DFT results

Ge2 Ir1 Ni3 Si2 (Pm), +3% biaxial strain in the (001) plane, other dimensions held by PET-OMat-S (machine-learned potential) → strain energy per atom 25.29 meV atom⁻¹, average in-plane stress (σ_xx + σ_yy)/2 (tensile > 0) 9.236 GPa
Na3 Nb2 O9 Ta1 (P-3m1), +3% biaxial strain in the (0001) plane by SevenNet-l3i5 (machine-learned potential) → strain energy per atom 19.04 meV atom⁻¹, average in-plane stress (σ_xx + σ_yy)/2 (tensile > 0) 7.921 GPa
ordered Al0.2Sc0.8N (I4/m), +1.5% uniaxial strain along [001], other dimensions held by PET-MAD-S 1.6 (machine-learned potential) → strain energy per atom 2.703 meV atom⁻¹, σ (uniaxial, tension positive) 5.320 GPa
zirconia (ZrO2) (P42/nmc), +2.4% biaxial strain in the (001) plane by PBEsol → strain energy per atom 21.44 meV atom⁻¹, average in-plane stress (σ_xx + σ_yy)/2 (tensile > 0) 12.59 GPa
B4 Li1 Na7 O10 (P1), +2% biaxial strain in the (001) plane, other dimensions held by PBE → strain energy per atom 2.022 meV atom⁻¹, average in-plane stress (σ_xx + σ_yy)/2 (tensile > 0) 1.516 GPa
Ca1 P2 Pd2 (I4/mmm), +3% biaxial strain in the (001) plane by PET-OMat-S (machine-learned potential) → strain energy per atom 12.20 meV atom⁻¹, average in-plane stress (σ_xx + σ_yy)/2 (tensile > 0) 3.646 GPa
O4 Sr2 Zr1 (Pbam), +1% biaxial strain in the (010) plane by rigid-ion Morse (force field) → strain energy per atom 1.586 meV atom⁻¹, average in-plane stress (σ_xx + σ_yy)/2 (tensile > 0) 1.639 GPa
SnGe3Se4 (Pm), -1% uniaxial strain along [100] by rev-vdW-DF2 → strain energy per atom 0.231 meV atom⁻¹, σ (uniaxial, tension positive) -0.235 GPa